Relaxed structures from a DFT study of ZnEt2 adsorbed on bare Nb(110)

They can include metastable forms and reference structures, such as a clean host or a free molecule. Learned potentials proposed many of the starting structures, and made any amorphous part.

A slab (C4H10Nb64Zn), relaxed in r2SCAN+rVV10 with the first 32 atoms held:
79
Lattice="11.4108 0 0 -3.8036 10.7582 0 0 0 31" pbc="T T F"
Nb 0.951 1.345 5
Nb 3.804 1.345 5
Nb 6.656 1.345 5
Nb 9.509 1.345 5
Nb 0 4.034 5
Nb 2.853 4.034 5
Nb 5.705 4.034 5
Nb 8.558 4.034 5
Nb -0.951 6.724 5
Nb 1.902 6.724 5
Nb 4.755 6.724 5
Nb 7.607 6.724 5
Nb -1.902 9.413 5
Nb 0.951 9.413 5
Nb 3.804 9.413 5
Nb 6.656 9.413 5
Nb 0 0 7.329
Nb 2.853 0 7.329
Nb 5.705 0 7.329
Nb 8.558 0 7.329
Nb -0.951 2.689 7.329
Nb 1.902 2.689 7.329
Nb 4.755 2.689 7.329
Nb 7.607 2.689 7.329
Nb -1.902 5.379 7.329
Nb 0.951 5.379 7.329
Nb 3.804 5.379 7.329
Nb 6.656 5.379 7.329
Nb -2.853 8.069 7.329
Nb 0 8.069 7.329
Nb 2.853 8.069 7.329
Nb 5.705 8.069 7.329
Nb 0.958 1.349 9.638
Nb 9.51 1.344 9.647
Nb 0 4.043 9.649
Nb 7.613 6.73 9.647
Nb 6.654 9.421 9.636
Nb 3.82 1.349 9.66
Nb 6.655 1.352 9.668
Nb 2.85 4.035 9.689
Nb 5.699 4.039 9.687
Nb 8.56 4.032 9.661
Nb -0.949 6.731 9.67
Nb 1.905 6.718 9.695
Nb 4.754 6.724 9.675
Nb -1.902 9.415 9.656
Nb 0.957 9.407 9.665
Nb 3.798 9.41 9.654
Nb 1.908 2.675 11.827
Nb 2.862 0.002 11.886
Nb 5.709 0.007 11.897
Nb 8.563 0.015 11.9
Nb 11.403 0.004 11.879
Nb -0.937 2.684 11.89
Nb 4.806 2.677 11.923
Nb 7.664 2.654 11.913
Nb -1.88 5.378 11.901
Nb 0.896 5.411 11.887
Nb 6.692 5.391 11.856
Nb -0.042 8.117 11.908
Nb 2.876 8.069 11.916
Nb 5.684 8.088 11.864
Nb 8.541 8.081 11.921
Nb 3.826 5.421 12.192
H 2.651 4.987 13.93
Zn 5.271 6.583 14.167
H 4.27 3.054 14.377
C 3.636 5.158 14.484
H 7.76 8.451 14.812
C 4.085 3.849 15.12
H 8.271 6.804 15.169
H 3.325 5.863 15.267
C 7.674 7.639 15.549
H 5.022 3.983 15.665
H 3.34 3.441 15.812
C 6.218 7.243 15.769
H 5.641 8.094 16.145
H 6.15 6.457 16.53
H 8.158 7.995 16.465

A slab (C4H10Nb64Zn), relaxed in r2SCAN+rVV10 with the first 32 atoms held:
79
Lattice="11.4108 0 0 -3.8036 10.7582 0 0 0 31" pbc="T T F"
Nb 0.951 1.345 5
Nb 3.804 1.345 5
Nb 6.656 1.345 5
Nb 9.509 1.345 5
Nb 0 4.034 5
Nb 2.853 4.034 5
Nb 5.705 4.034 5
Nb 8.558 4.034 5
Nb -0.951 6.724 5
Nb 1.902 6.724 5
Nb 4.755 6.724 5
Nb 7.607 6.724 5
Nb -1.902 9.413 5
Nb 0.951 9.413 5
Nb 3.804 9.413 5
Nb 6.656 9.413 5
Nb 0 0 7.329
Nb 2.853 0 7.329
Nb 5.705 0 7.329
Nb 8.558 0 7.329
Nb -0.951 2.689 7.329
Nb 1.902 2.689 7.329
Nb 4.755 2.689 7.329
Nb 7.607 2.689 7.329
Nb -1.902 5.379 7.329
Nb 0.951 5.379 7.329
Nb 3.804 5.379 7.329
Nb 6.656 5.379 7.329
Nb -2.853 8.069 7.329
Nb 0 8.069 7.329
Nb 2.853 8.069 7.329
Nb 5.705 8.069 7.329
Nb 3.802 1.338 9.635
Nb 0.954 1.355 9.649
Nb 7.611 6.726 9.636
Nb -1.905 9.417 9.647
Nb 6.654 9.41 9.647
Nb 6.663 1.35 9.673
Nb 9.509 1.344 9.664
Nb -0.001 4.04 9.654
Nb 2.856 4.047 9.691
Nb 5.698 4.039 9.687
Nb 8.549 4.026 9.671
Nb -0.947 6.722 9.658
Nb 1.901 6.727 9.694
Nb 4.745 6.72 9.69
Nb 0.953 9.406 9.661
Nb 3.802 9.411 9.654
Nb 5.718 8.041 11.85
Nb 2.843 0.009 11.887
Nb 4.768 2.644 11.851
Nb -0.928 2.683 11.89
Nb 1.92 2.714 11.856
Nb -1.898 5.377 11.888
Nb 0.891 5.407 11.891
Nb 6.693 5.378 11.872
Nb -2.854 8.074 11.889
Nb -0.063 8.106 11.917
Nb 2.808 8.111 11.897
Nb 1.914 10.735 11.89
Nb 4.774 10.737 11.892
Nb -3.799 10.756 11.888
Nb 7.62 2.676 11.963
Nb 3.841 5.381 12.216
H 3.28 6.358 13.968
Zn 5.461 4.131 14.105
C 3.813 5.511 14.535
H 7.659 1.964 14.731
H 2.047 4.256 14.787
H 4.504 6.084 15.165
H 8.373 3.488 15.262
C 2.782 4.79 15.397
C 7.643 2.721 15.532
C 6.249 3.303 15.719
H 5.546 2.524 16.036
H 3.268 4.05 16.038
H 2.238 5.485 16.045
H 8.016 2.215 16.43
H 6.249 4.069 16.504

A slab (C4H10Nb64Zn), relaxed in r2SCAN+rVV10 with the first 32 atoms held:
79
Lattice="11.4108 0 0 -3.8036 10.7582 0 0 0 31" pbc="T T F"
Nb 0.951 1.345 5
Nb 3.804 1.345 5
Nb 6.656 1.345 5
Nb 9.509 1.345 5
Nb 0 4.034 5
Nb 2.853 4.034 5
Nb 5.705 4.034 5
Nb 8.558 4.034 5
Nb -0.951 6.724 5
Nb 1.902 6.724 5
Nb 4.755 6.724 5
Nb 7.607 6.724 5
Nb -1.902 9.413 5
Nb 0.951 9.413 5
Nb 3.804 9.413 5
Nb 6.656 9.413 5
Nb 0 0 7.329
Nb 2.853 0 7.329
Nb 5.705 0 7.329
Nb 8.558 0 7.329
Nb -0.951 2.689 7.329
Nb 1.902 2.689 7.329
Nb 4.755 2.689 7.329
Nb 7.607 2.689 7.329
Nb -1.902 5.379 7.329
Nb 0.951 5.379 7.329
Nb 3.804 5.379 7.329
Nb 6.656 5.379 7.329
Nb -2.853 8.069 7.329
Nb 0 8.069 7.329
Nb 2.853 8.069 7.329
Nb 5.705 8.069 7.329
Nb 6.656 1.345 9.648
Nb 2.842 4.021 9.618
Nb -0.951 6.724 9.647
Nb 6.667 9.427 9.619
Nb 0.951 1.345 9.656
Nb 3.821 1.335 9.661
Nb 9.491 1.354 9.661
Nb -0.016 4.047 9.661
Nb 5.722 4.043 9.683
Nb 8.546 4.043 9.689
Nb 1.905 6.743 9.687
Nb 4.755 6.724 9.675
Nb 7.603 6.704 9.687
Nb -1.886 9.401 9.661
Nb 0.963 9.404 9.689
Nb 3.787 9.404 9.683
Nb 3.74 5.29 11.779
Nb 5.768 8.157 11.779
Nb 0.015 0.017 11.893
Nb 2.833 0.015 11.907
Nb 5.692 0.014 11.903
Nb 8.524 -0.001 11.868
Nb -0.931 2.674 11.907
Nb 1.887 2.672 11.893
Nb 4.789 2.69 11.868
Nb 7.62 2.675 11.904
Nb -1.886 5.373 11.903
Nb 0.942 5.405 11.872
Nb -2.844 8.041 11.872
Nb -0.016 8.074 11.903
Nb 6.595 5.426 12.194
Nb 2.913 8.021 12.193
Zn 4.754 6.723 13.874
H 7.197 5.265 14.254
H 2.313 8.185 14.254
C 6.274 5.666 14.756
C 3.237 7.785 14.756
H 5.295 3.741 15.038
H 4.216 9.711 15.034
H 6.7 6.473 15.363
H 2.811 6.979 15.365
C 5.693 4.562 15.638
C 3.819 8.891 15.636
H 6.449 4.146 16.312
H 4.874 4.937 16.258
H 4.639 8.516 16.254
H 3.063 9.308 16.31

A slab (C4H10Nb64Zn), relaxed in r2SCAN+rVV10 with the first 32 atoms held:
79
Lattice="11.4108 0 0 -3.8036 10.7582 0 0 0 31" pbc="T T F"
Nb 0.951 1.345 5
Nb 3.804 1.345 5
Nb 6.656 1.345 5
Nb 9.509 1.345 5
Nb 0 4.034 5
Nb 2.853 4.034 5
Nb 5.705 4.034 5
Nb 8.558 4.034 5
Nb -0.951 6.724 5
Nb 1.902 6.724 5
Nb 4.755 6.724 5
Nb 7.607 6.724 5
Nb -1.902 9.413 5
Nb 0.951 9.413 5
Nb 3.804 9.413 5
Nb 6.656 9.413 5
Nb 0 0 7.329
Nb 2.853 0 7.329
Nb 5.705 0 7.329
Nb 8.558 0 7.329
Nb -0.951 2.689 7.329
Nb 1.902 2.689 7.329
Nb 4.755 2.689 7.329
Nb 7.607 2.689 7.329
Nb -1.902 5.379 7.329
Nb 0.951 5.379 7.329
Nb 3.804 5.379 7.329
Nb 6.656 5.379 7.329
Nb -2.853 8.069 7.329
Nb 0 8.069 7.329
Nb 2.853 8.069 7.329
Nb 5.705 8.069 7.329
Nb 0.951 1.34 9.636
Nb 9.507 1.34 9.65
Nb -0.003 4.029 9.649
Nb -1.901 9.413 9.649
Nb 6.651 9.411 9.638
Nb 6.648 1.35 9.665
Nb 3.805 1.352 9.655
Nb 2.849 4.032 9.676
Nb 5.703 4.04 9.694
Nb 8.558 4.027 9.665
Nb -0.948 6.721 9.664
Nb 1.909 6.715 9.69
Nb 4.757 6.728 9.684
Nb 7.611 6.714 9.651
Nb 0.947 9.408 9.669
Nb 3.786 9.411 9.659
Nb 5.699 8.093 11.823
Nb 7.651 2.64 11.911
Nb 1.897 2.675 11.885
Nb 4.736 2.686 11.909
Nb 10.464 2.67 11.897
Nb 0.934 5.348 11.887
Nb 6.724 5.341 11.888
Nb 9.491 5.375 11.904
Nb -0.058 8.097 11.912
Nb 2.796 8.086 11.911
Nb 8.553 8.068 11.892
Nb -3.802 10.756 11.881
Nb -0.962 10.752 11.898
Nb 1.89 10.754 11.9
Nb 4.745 10.753 11.89
Nb 3.788 5.346 12.167
H 5.008 5.875 13.823
Zn 2.538 4.067 14.174
C 4.085 5.598 14.447
H 3.184 7.604 14.446
C 3.576 6.851 15.148
H 4.518 4.911 15.184
H 1.182 2.451 15.595
H 4.356 7.347 15.735
C 1.898 3.238 15.845
H 2.749 6.605 15.818
H 3.627 1.937 16.136
H 1.339 4.004 16.394
C 3.045 2.681 16.687
H 3.74 3.465 17
H 2.684 2.194 17.599

A slab (C4H10Nb64Zn), relaxed in r2SCAN+rVV10 with the first 32 atoms held:
79
Lattice="11.4108 0 0 -3.8036 10.7582 0 0 0 31" pbc="T T F"
Nb 0.951 1.345 5
Nb 3.804 1.345 5
Nb 6.656 1.345 5
Nb 9.509 1.345 5
Nb 0 4.034 5
Nb 2.853 4.034 5
Nb 5.705 4.034 5
Nb 8.558 4.034 5
Nb -0.951 6.724 5
Nb 1.902 6.724 5
Nb 4.755 6.724 5
Nb 7.607 6.724 5
Nb -1.902 9.413 5
Nb 0.951 9.413 5
Nb 3.804 9.413 5
Nb 6.656 9.413 5
Nb 0 0 7.329
Nb 2.853 0 7.329
Nb 5.705 0 7.329
Nb 8.558 0 7.329
Nb -0.951 2.689 7.329
Nb 1.902 2.689 7.329
Nb 4.755 2.689 7.329
Nb 7.607 2.689 7.329
Nb -1.902 5.379 7.329
Nb 0.951 5.379 7.329
Nb 3.804 5.379 7.329
Nb 6.656 5.379 7.329
Nb -2.853 8.069 7.329
Nb 0 8.069 7.329
Nb 2.853 8.069 7.329
Nb 5.705 8.069 7.329
Nb 6.673 1.329 9.645
Nb 9.516 1.346 9.637
Nb 0.943 1.354 9.636
Nb -1.921 9.422 9.649
Nb 3.813 9.412 9.629
Nb 6.649 9.408 9.636
Nb 3.8 1.332 9.654
Nb -0.004 4.044 9.679
Nb 2.858 4.035 9.696
Nb 5.72 4.025 9.662
Nb 8.552 4.038 9.655
Nb -0.955 6.729 9.685
Nb 1.896 6.724 9.706
Nb 4.75 6.71 9.678
Nb 7.603 6.722 9.655
Nb 0.944 9.412 9.674
Nb 2.826 0.039 11.93
Nb 11.396 0.02 11.879
Nb 4.821 2.621 11.869
Nb 7.667 2.648 11.908
Nb 1.915 2.706 11.878
Nb 10.452 2.702 11.872
Nb 6.673 5.341 11.929
Nb 9.458 5.393 11.89
Nb 5.711 8.04 11.864
Nb 2.804 8.067 11.914
Nb 8.498 8.104 11.899
Nb -0.119 8.163 11.89
Nb 1.924 10.724 11.906
Nb 4.754 10.724 11.874
Nb 3.835 5.301 12.013
Nb 0.969 5.422 12.056
C 2.401 6.45 13.687
H 3.331 5.92 14.043
H 2.61 7.516 13.982
H 0.483 5.292 14.104
Zn 3.472 3.305 14.177
C 1.245 5.995 14.576
H 0.653 6.841 14.93
H 1.586 5.403 15.428
C 3.425 3.381 16.143
H 5.216 4.599 16.406
H 3.73 5.531 16.438
H 3.873 2.441 16.484
H 2.382 3.359 16.479
C 4.174 4.575 16.733
H 4.179 4.556 17.829

A slab (C4H10Nb64Zn), relaxed in r2SCAN+rVV10 with the first 32 atoms held:
79
Lattice="11.4108 0 0 -3.8036 10.7582 0 0 0 31" pbc="T T F"
Nb 0.951 1.345 5
Nb 3.804 1.345 5
Nb 6.656 1.345 5
Nb 9.509 1.345 5
Nb 0 4.034 5
Nb 2.853 4.034 5
Nb 5.705 4.034 5
Nb 8.558 4.034 5
Nb -0.951 6.724 5
Nb 1.902 6.724 5
Nb 4.755 6.724 5
Nb 7.607 6.724 5
Nb -1.902 9.413 5
Nb 0.951 9.413 5
Nb 3.804 9.413 5
Nb 6.656 9.413 5
Nb 0 0 7.329
Nb 2.853 0 7.329
Nb 5.705 0 7.329
Nb 8.558 0 7.329
Nb -0.951 2.689 7.329
Nb 1.902 2.689 7.329
Nb 4.755 2.689 7.329
Nb 7.607 2.689 7.329
Nb -1.902 5.379 7.329
Nb 0.951 5.379 7.329
Nb 3.804 5.379 7.329
Nb 6.656 5.379 7.329
Nb -2.853 8.069 7.329
Nb 0 8.069 7.329
Nb 2.853 8.069 7.329
Nb 5.705 8.069 7.329
Nb 0.958 1.336 9.641
Nb 6.656 1.342 9.647
Nb 0.011 4.019 9.643
Nb 5.71 4.023 9.633
Nb -1.902 9.425 9.633
Nb 3.807 1.343 9.655
Nb 9.502 1.347 9.654
Nb 2.874 4.028 9.65
Nb 8.56 4.036 9.671
Nb -0.957 6.726 9.688
Nb 1.893 6.732 9.671
Nb 4.758 6.723 9.674
Nb 7.605 6.726 9.712
Nb 0.942 9.419 9.661
Nb 3.796 9.426 9.663
Nb 6.653 9.409 9.674
Nb 2.825 0.003 11.893
Nb 5.669 0.041 11.919
Nb 8.492 0.039 11.894
Nb -0.923 2.673 11.889
Nb 1.937 2.679 11.898
Nb 4.781 2.69 11.9
Nb 7.617 2.68 11.903
Nb -1.805 5.298 11.903
Nb 0.98 5.369 11.906
Nb 3.819 5.401 11.875
Nb -0.005 8.067 11.929
Nb 2.77 8.124 11.899
Nb 7.596 10.744 11.859
Nb 6.66 5.369 11.957
Nb -2.855 8.089 11.955
Nb 5.71 8.056 12.031
C 7.071 7.102 13.697
H 7.101 6.022 14.007
H 8.1 7.43 14.007
Zn 2.316 6.477 14.131
H 5.231 8.402 14.065
C 6.056 7.819 14.594
H 5.491 7.12 15.213
H 6.529 8.577 15.218
H 3.47 8.759 15.933
H 1.723 8.871 16.021
C 2.466 6.819 16.062
H 3.326 6.259 16.447
C 2.584 8.307 16.389
H 1.578 6.386 16.534
H 2.652 8.487 17.467

The free adsorbate (C4H10Zn), relaxed in r2SCAN+rVV10:
15
C4H10Zn
Zn -0.414 0.382 0.182
C -1.504 -2.283 -0.306
C -1.784 -0.789 -0.507
H -2.311 -2.908 -0.702
H -0.585 -2.596 -0.806
H -1.393 -2.538 0.75
H -2.735 -0.52 -0.033
H -1.919 -0.574 -1.573
C 2.224 1.622 -0.012
C 0.97 1.539 0.867
H 1.995 1.998 -1.011
H 2.98 2.287 0.415
H 2.695 0.645 -0.14
H 1.24 1.196 1.872
H 0.543 2.539 1.004

A slab (C4H10Nb64Zn), relaxed in rev-vdW-DF2 with the first 32 atoms held:
79
Lattice="11.4062 0 0 -3.8021 10.7539 0 0 0 30.9876" pbc="T T F"
Nb 0.951 1.345 4.998
Nb 3.803 1.345 4.998
Nb 6.653 1.345 4.998
Nb 9.505 1.345 4.998
Nb 0 4.032 4.998
Nb 2.852 4.032 4.998
Nb 5.703 4.032 4.998
Nb 8.555 4.032 4.998
Nb -0.951 6.721 4.998
Nb 1.901 6.721 4.998
Nb 4.753 6.721 4.998
Nb 7.604 6.721 4.998
Nb -1.901 9.409 4.998
Nb 0.951 9.409 4.998
Nb 3.803 9.409 4.998
Nb 6.653 9.409 4.998
Nb 0 0 7.326
Nb 2.852 0 7.326
Nb 5.703 0 7.326
Nb 8.555 0 7.326
Nb -0.951 2.688 7.326
Nb 1.901 2.688 7.326
Nb 4.753 2.688 7.326
Nb 7.604 2.688 7.326
Nb -1.901 5.377 7.326
Nb 0.951 5.377 7.326
Nb 3.803 5.377 7.326
Nb 6.653 5.377 7.326
Nb -2.852 8.066 7.326
Nb 0 8.066 7.326
Nb 2.852 8.066 7.326
Nb 5.703 8.066 7.326
Nb 0.957 1.348 9.647
Nb 6.654 9.416 9.642
Nb 3.817 1.347 9.662
Nb 9.502 1.345 9.656
Nb 6.651 1.352 9.673
Nb -0.003 4.042 9.654
Nb 2.85 4.033 9.685
Nb 5.694 4.042 9.688
Nb 8.552 4.032 9.667
Nb -0.947 6.725 9.672
Nb 1.907 6.713 9.697
Nb 4.753 6.718 9.677
Nb 7.609 6.725 9.653
Nb -1.898 9.41 9.661
Nb 0.958 9.401 9.671
Nb 3.796 9.404 9.66
Nb 1.912 2.677 11.84
Nb 2.858 0.004 11.893
Nb 5.711 0.001 11.903
Nb 8.556 0.008 11.903
Nb -0.943 2.685 11.894
Nb 4.788 2.681 11.915
Nb 7.646 2.664 11.918
Nb -1.887 5.377 11.906
Nb 0.898 5.401 11.893
Nb 6.678 5.39 11.885
Nb -0.029 8.101 11.916
Nb 2.865 8.068 11.923
Nb 5.689 8.074 11.872
Nb 8.546 8.077 11.911
Nb 7.598 10.752 11.885
Nb 3.827 5.408 12.189
H 2.608 4.96 13.886
Zn 5.245 6.597 14.204
H 4.286 3.101 14.491
C 3.562 5.182 14.495
H 7.728 8.464 14.935
C 4.004 3.903 15.203
H 3.189 5.915 15.233
H 8.204 6.815 15.38
C 7.59 7.674 15.697
H 3.212 3.485 15.849
H 4.891 4.087 15.829
C 6.118 7.297 15.85
H 5.521 8.168 16.168
H 5.992 6.522 16.626
H 8.025 8.059 16.636

A slab (C4H10Nb64Zn), relaxed in vdW-DF2 with the first 32 atoms held:
79
Lattice="11.7131 0 0 -3.9044 11.0433 0 0 0 31.8215" pbc="T T F"
Nb 0.976 1.381 5.132
Nb 3.905 1.381 5.132
Nb 6.832 1.381 5.132
Nb 9.761 1.381 5.132
Nb 0 4.141 5.132
Nb 2.929 4.141 5.132
Nb 5.856 4.141 5.132
Nb 8.785 4.141 5.132
Nb -0.976 6.902 5.132
Nb 1.952 6.902 5.132
Nb 4.881 6.902 5.132
Nb 7.809 6.902 5.132
Nb -1.952 9.662 5.132
Nb 0.976 9.662 5.132
Nb 3.905 9.662 5.132
Nb 6.832 9.662 5.132
Nb 0 0 7.523
Nb 2.929 0 7.523
Nb 5.856 0 7.523
Nb 8.785 0 7.523
Nb -0.976 2.76 7.523
Nb 1.952 2.76 7.523
Nb 4.881 2.76 7.523
Nb 7.809 2.76 7.523
Nb -1.952 5.521 7.523
Nb 0.976 5.521 7.523
Nb 3.905 5.521 7.523
Nb 6.832 5.521 7.523
Nb -2.929 8.283 7.523
Nb 0 8.283 7.523
Nb 2.929 8.283 7.523
Nb 5.856 8.283 7.523
Nb 0.976 1.374 9.894
Nb 3.902 1.385 9.922
Nb 6.835 1.38 9.922
Nb 9.764 1.378 9.922
Nb 0.01 4.136 9.933
Nb 5.849 4.135 9.908
Nb 8.794 4.136 9.932
Nb -0.989 6.909 9.929
Nb 1.953 6.901 9.941
Nb 4.882 6.905 9.901
Nb 7.798 6.903 9.924
Nb -1.958 9.679 9.895
Nb 0.975 9.661 9.921
Nb 3.901 9.665 9.916
Nb 6.827 9.666 9.914
Nb 2.933 4.142 9.958
Nb 0.017 0.013 12.211
Nb 2.921 0.005 12.183
Nb -0.945 2.746 12.208
Nb 7.833 2.728 12.201
Nb 6.83 5.509 12.2
Nb 9.744 5.53 12.223
Nb 0.898 5.577 12.188
Nb -0.029 8.315 12.212
Nb 2.928 8.281 12.211
Nb 5.853 8.257 12.217
Nb 8.745 8.297 12.229
Nb 1.977 11.033 12.197
Nb 4.887 11.036 12.218
Nb 1.977 2.74 12.283
Nb 4.866 2.791 12.267
Nb 3.922 5.518 12.297
C 3.527 3.732 14.16
H 2.488 3.385 14.391
H 3.432 4.823 14.393
Zn 7.402 7.106 14.565
H 4.522 2.059 15.209
C 4.425 3.145 15.295
H 5.427 3.579 15.27
H 3.996 3.357 16.281
H 8.37 4.728 16.431
H -2.084 5.956 16.5
C 7.594 6.779 16.563
C 8.639 5.689 16.88
H 6.605 6.503 16.94
H 7.865 7.735 17.021
H 8.738 5.528 17.96

A slab (C4H10Nb64Zn), relaxed in rev-vdW-DF2 with the first 32 atoms held:
79
Lattice="11.4062 0 0 -3.8021 10.7539 0 0 0 30.9876" pbc="T T F"
Nb 0.951 1.345 4.998
Nb 3.803 1.345 4.998
Nb 6.653 1.345 4.998
Nb 9.505 1.345 4.998
Nb 0 4.032 4.998
Nb 2.852 4.032 4.998
Nb 5.703 4.032 4.998
Nb 8.555 4.032 4.998
Nb -0.951 6.721 4.998
Nb 1.901 6.721 4.998
Nb 4.753 6.721 4.998
Nb 7.604 6.721 4.998
Nb -1.901 9.409 4.998
Nb 0.951 9.409 4.998
Nb 3.803 9.409 4.998
Nb 6.653 9.409 4.998
Nb 0 0 7.326
Nb 2.852 0 7.326
Nb 5.703 0 7.326
Nb 8.555 0 7.326
Nb -0.951 2.688 7.326
Nb 1.901 2.688 7.326
Nb 4.753 2.688 7.326
Nb 7.604 2.688 7.326
Nb -1.901 5.377 7.326
Nb 0.951 5.377 7.326
Nb 3.803 5.377 7.326
Nb 6.653 5.377 7.326
Nb -2.852 8.066 7.326
Nb 0 8.066 7.326
Nb 2.852 8.066 7.326
Nb 5.703 8.066 7.326
Nb 0.957 1.336 9.648
Nb 0.007 4.02 9.648
Nb 5.708 4.024 9.642
Nb -1.899 9.417 9.64
Nb 3.806 1.342 9.66
Nb 6.653 1.343 9.654
Nb 9.498 1.347 9.659
Nb 2.871 4.028 9.657
Nb 8.554 4.036 9.674
Nb -0.956 6.725 9.688
Nb 1.893 6.728 9.677
Nb 4.758 6.718 9.678
Nb 7.603 6.723 9.711
Nb 0.945 9.414 9.664
Nb 3.798 9.421 9.666
Nb 6.653 9.404 9.676
Nb 5.675 0.032 11.919
Nb 8.498 0.036 11.898
Nb -0.925 2.673 11.895
Nb 1.931 2.677 11.898
Nb 4.774 2.696 11.903
Nb 7.611 2.683 11.907
Nb -1.815 5.306 11.904
Nb 0.975 5.367 11.911
Nb 3.814 5.398 11.892
Nb -0.002 8.063 11.932
Nb 2.782 8.112 11.902
Nb 7.592 10.741 11.87
Nb -0.974 10.75 11.897
Nb 6.663 5.372 11.965
Nb -2.85 8.074 11.961
Nb 5.712 8.056 12.018
C 7.05 7.119 13.713
H 7.069 6.033 14.031
H 8.087 7.445 14.027
H 5.2 8.429 14.051
Zn 2.267 6.492 14.162
C 6.031 7.854 14.597
H 5.465 7.161 15.236
H 6.508 8.631 15.211
H 3.31 8.829 15.996
C 2.4 6.833 16.114
H 1.546 8.853 16.089
H 3.297 6.309 16.485
C 2.442 8.325 16.452
H 1.53 6.343 16.583
H 2.503 8.499 17.54

A slab (C4H10Nb64Zn), relaxed in vdW-DF2 with the first 32 atoms held:
79
Lattice="11.7131 0 0 -3.9044 11.0433 0 0 0 31.8215" pbc="T T F"
Nb 0.976 1.381 5.132
Nb 3.905 1.381 5.132
Nb 6.832 1.381 5.132
Nb 9.761 1.381 5.132
Nb 0 4.141 5.132
Nb 2.929 4.141 5.132
Nb 5.856 4.141 5.132
Nb 8.785 4.141 5.132
Nb -0.976 6.902 5.132
Nb 1.952 6.902 5.132
Nb 4.881 6.902 5.132
Nb 7.809 6.902 5.132
Nb -1.952 9.662 5.132
Nb 0.976 9.662 5.132
Nb 3.905 9.662 5.132
Nb 6.832 9.662 5.132
Nb 0 0 7.523
Nb 2.929 0 7.523
Nb 5.856 0 7.523
Nb 8.785 0 7.523
Nb -0.976 2.76 7.523
Nb 1.952 2.76 7.523
Nb 4.881 2.76 7.523
Nb 7.809 2.76 7.523
Nb -1.952 5.521 7.523
Nb 0.976 5.521 7.523
Nb 3.905 5.521 7.523
Nb 6.832 5.521 7.523
Nb -2.929 8.283 7.523
Nb 0 8.283 7.523
Nb 2.929 8.283 7.523
Nb 5.856 8.283 7.523
Nb 0.982 1.372 9.903
Nb 3.909 1.378 9.917
Nb 6.831 1.38 9.91
Nb 9.754 1.384 9.916
Nb 0.011 4.127 9.904
Nb 2.945 4.139 9.912
Nb 5.859 4.136 9.899
Nb 8.783 4.143 9.927
Nb -0.98 6.905 9.942
Nb 1.943 6.908 9.936
Nb 4.887 6.902 9.935
Nb -1.954 9.669 9.898
Nb 0.971 9.666 9.921
Nb 3.901 9.672 9.915
Nb 6.83 9.653 9.931
Nb 7.809 6.902 9.971
Nb 5.835 0.025 12.221
Nb 8.729 0.023 12.193
Nb -0.948 2.749 12.203
Nb 1.981 2.748 12.201
Nb 4.905 2.774 12.207
Nb 7.808 2.767 12.21
Nb -1.857 5.444 12.194
Nb 1.008 5.515 12.237
Nb 3.909 5.542 12.203
Nb -0.023 8.289 12.231
Nb 2.865 8.32 12.211
Nb -0.999 11.034 12.201
Nb 7.794 11.035 12.175
Nb 6.828 5.517 12.28
Nb -2.931 8.297 12.276
Nb 5.876 8.266 12.315
C 7.222 7.326 14.139
H 7.236 6.248 14.42
H 8.253 7.638 14.419
Zn 2.381 6.636 14.562
H 5.408 8.606 14.576
C 6.228 8.052 15.092
H 5.713 7.346 15.748
H 6.737 8.805 15.696
H 3.472 8.943 16.479
C 2.501 6.971 16.565
H 1.715 9.023 16.552
H 3.377 6.427 16.932
C 2.586 8.471 16.917
H 1.619 6.511 17.019
H 2.64 8.629 18.001
